- elementary step BO* → B* + O* on the Si-terminated (111) surface of C54-TiSi2: harmonic transition-state theory on rev-vdW-DF2 (remark: this method missed its lab check on barriers; the surface itself rearranges) log10 of the forward rate coefficient in s⁻¹ at 200 °C 1.5, log10 of the forward rate coefficient in s⁻¹ at 300 °C 3.2, log10 of the forward rate coefficient in s⁻¹ at 400 °C 4.4, common logarithm of the rate constant of the back reaction in s⁻¹ per site, at 300 °C and unit coverages 1.4
- surface reaction SiH2N(CH3)2(a) → N(CH3)2(a) + SiH2(a) on (Sc,Si)-terminated ScSi(010) in the c < a < b axis convention: harmonic transition-state theory on rev-vdW-DF2 (remark: this method missed its lab check on barriers; the program warned about an electronic state; no saddle, as the path falls straight to the products) log10 of the forward rate coefficient in s⁻¹ at 200 °C 11.2, log10 of the forward rate coefficient in s⁻¹ at 300 °C 11.5, log10 of the forward rate coefficient in s⁻¹ at 400 °C 11.6, common logarithm of the rate constant of the back reaction in s⁻¹ per site, at 300 °C and unit coverages 8.8